Compound  Symmetry  Theory  Result
Cr2Ir3Zn intermetallic  #123  r²SCAN  elastic constant C11 437 GPa; elastic constant C12 82.9 GPa; elastic constant C13 193 GPa; elastic constant C33 291 GPa; elastic constant C44 155 GPa; elastic constant C66 104 GPa
Fe6O7F5  #1  r2SCAN+U  electron effective mass m_e* at 18° to [1−10] 1.1 m0; electron mass 10° off the ab-plane normal 1.6 m0; electron effective mass m_e* at 7° to [110] 5.9 m0
MgIr4B4 (magnesium iridium boride)  #86  r²SCAN  450 nm reflectance 43 %; 550 nm reflectance 42 %; 633 nm reflectance 43 %; 650 nm reflectance 44 %
FeCu2GeS4  #31  r²SCAN  Pugh's ratio B/G 2.42; speed of sound (longitudinal) 5.40 km/s; S-wave velocity V_S 2.79 km/s; average sound speed v_avg 3.12 km/s; Debye temperature T_D 351 K; minimum lattice contribution to the thermal conductivity 0.87 W/(m K)
Mg3CdO4 (magnesium cadmium oxide)  #65  GW (G₀W₀@r2SCAN)  calculated lowest direct bandgap 5.16 eV; quasiparticle weight at the valence band maximum 0.79; renormalisation factor Z at the conduction-band minimum 0.84; calculated E_g^SOC 4.86 eV; calculated smallest direct gap including spin–orbit coupling (SOC) 5.16 eV
Nb2PtAu intermetallic  #123  r²SCAN  ΔE_f -0.40 eV/atom
La5Al9 intermetallic  #166  r²SCAN  (ρλ)_max (worst transport axis) 25.0 ×10⁻¹⁶ Ω m²; spin polarization of the current 10 %
Ag6Cl5F  #12  r2SCAN with spin–orbit coupling  magnitude of the valence-band spin splitting 0.00 meV; valence-band linear Rashba/Dresselhaus spin-splitting coefficient 0.00 eV Å; energy separation of the spin-split conduction bands 0.00 meV; spin-splitting parameter α of the conduction band 0.00 eV Å
La3Co2Ge3 (lanthanum cobalt germanide)  #63  r²SCAN  ΔE_f -0.61 eV/atom
AgMn(SeO4)2  C2/m  r²SCAN  electron DOS effective mass 4.8 m0; effective density of states in the conduction band at 300 K 2.6e+20 cm⁻³; separation between the lowest conduction band and the next one of the same spin 1.22 eV; m_h 2.6 m0; density-of-states mass m_d* for holes 8.0 m0; effective density of states at the valence band edge at 300 K 5.7e+20 cm⁻³
Ag2KAsSe3S  #8  r2SCAN+rVV10  hole effective mass along [010] 0.55 m0; hole effective mass at 14° from the c* axis 0.57 m0; hole effective mass at 14° from the a axis 0.85 m0
NiMnI6 (nickel manganese iodide)  #12  r2SCAN+U+rVV10  magnetic moment per atom 0.30 Bohr magnetons per atom
CaFe3N3 (calcium iron nitride)  #11  r²SCAN  shear modulus of elasticity 71.5 GPa; tensile modulus 174 GPa; Poisson's ratio ν 0.22; mass per unit volume 5.08 g/cm3; K 102 GPa; A^U 0.17
Ca2AuP (calcium gold phosphide)  #160  r2SCAN+rVV10  hull distance 142 meV per atom; E_coh 3.92 eV/atom; mass per unit volume 4.83 g/cm3; formation energy with SOC -0.949 eV/atom
Ag2Pd(NO2)4  P21/c  r²SCAN  elastic constant C44 6.7 GPa; elastic constant C55 5.4 GPa; elastic constant C66 13.4 GPa; elastic constant C15 -3.2 GPa; elastic constant C25 -3.8 GPa; elastic constant C35 6.1 GPa
Rh3CuAl4 intermetallic  #47  r²SCAN  (ρλ)_max (worst transport axis) 20.2 ×10⁻¹⁶ Ω m²